{"formula": "CrMoN2", "sg": "P63/mmc", "xc": "SevenNet-0 (machine-learned potential)", "formation energy per atom [eV per atom]": -0.43}
{"formula": "La1 Nb2 O8 Y1", "sg": "P2", "xc": "SCAN", "conduction-band effective mass [mₑ]": 1.89}
{"formula": "S1 Se3 W2", "sg": "P-6m2", "xc": "HSE06@PBE", "calculated widest gap in the density of states around E_F [eV]": 1.019, "calculated energy gap between occupied and unoccupied states [eV]": 1.019}
{"formula": "Cd1 O3 Sn2 (100) surface", "sg": "C2/m", "case": "slab thickness = 4.6 Å", "xc": "PBE0@PBE", "electron affinity χ [eV]": 2.92}
{"formula": "Cu2InGaO4", "sg": "Pmma", "case": "neutral O vacancy (next to 1 Cu, 2 Ga and 1 In), 32-atom cell, from the pure elements", "xc": "r2SCAN meta-GGA", "formation energy [eV]": 4.02}
{"formula": "Ba1 O6 S2 Sr1", "sg": "Pm", "case": "Bi dopant on a S site (Bi_{S}) (site 2 of 2), with 12.5% bismuth", "xc": "DFT-LDA", "cell parameter a [Å]": 4.470, "lattice parameter b [Å]": 5.385, "c lattice constant [Å]": 6.429, "⟨d_NN⟩ (dopant site, 3-fold coordination) [Å]": 2.025, "ΔV/V (per-atom volumes) [%]": 3.074}
{"formula": "MnNiTe2", "sg": "P-3m1", "case": "(10-10) surface, 6.9 Å film", "xc": "MS2", "remark": "doubtful", "work function φ [eV]": 4.71}
{"formula": "Al2 C2 Nb1 Ti3 (11-20) surface", "sg": "P3m1", "case": "slab thickness = 6.1 Å", "xc": "DFT (PBE)", "surface energy per unit area [J/m²]": 2.44}
{"formula": "Hg2STe", "sg": "P3m1", "xc": "DFT (PBEsol)", "cell parameter a [Å]": 4.381, "c lattice constant [Å]": 7.203, "ρ [g/cc]": 7.777, "average nearest-neighbour interatomic distance [Å]": 2.620, "average bond length from Hg to its 4 closest atoms [Å]": 2.694}
{"formula": "Se4 Ta1 V1", "sg": "P-6m2", "case": "neutral vacancy on the vanadium sublattice (v_{V}), 24 atoms/cell", "xc": "DFT-LDA", "near-Fermi-level density of states (DOS, window half-width ≈ 0.4 eV) [states/eV per atom]": 0.698}
{"formula": "C2 Ti1 V1", "sg": "R-3m", "xc": "SevenNet-l3i5 (machine-learned potential)", "formation energy per atom [eV per atom]": -0.70}
{"formula": "Mg4SnSiO8", "sg": "F-43m", "xc": "rigid-ion Morse (force field)", "Voigt–Reuss–Hill shear modulus [GPa]": 57.56, "polycrystalline Young's modulus (Hill) [GPa]": 153.0, "highest Γ-point phonon frequency of the simulation cell [cm-1]": 894.0, "ΔE_mix vs. Fd-3m Mg2SiO4 and Fd-3m Mg2SnO4 [meV/atom]": 29.05}
{"formula": "alpha-lithium aluminium oxide (11-20) surface", "case": "slab thickness = 8.5 Å", "xc": "SevenNet-l3i5 (machine-learned potential)", "surface energy per unit area [J/m²]": 1.90}
{"formula": "Fe1 Ni2 Pd2 Pt1", "sg": "C2", "xc": "MACE-MPA-0 (machine-learned potential)", "remark": "without LO-TO splitting", "maximum zone-center phonon frequency (no LO-TO splitting) [cm-1]": 241}
{"formula": "In1 N3 Y2", "sg": "I4/mmm", "case": "neutral vacancy on the N sublattice (V_{N}) (next to 4 In and 2 Y), 30 atoms/cell", "xc": "DFT (PBEsol)", "calculated energy gap between occupied and unoccupied states [eV]": 0.000}
{"formula": "Co1 Re3", "sg": "P6_3/mmc", "xc": "DFT (PBE)", "near-Fermi-level density of states (DOS, window half-width ≈ 0.2 eV) [states/eV per atom]": 0.876}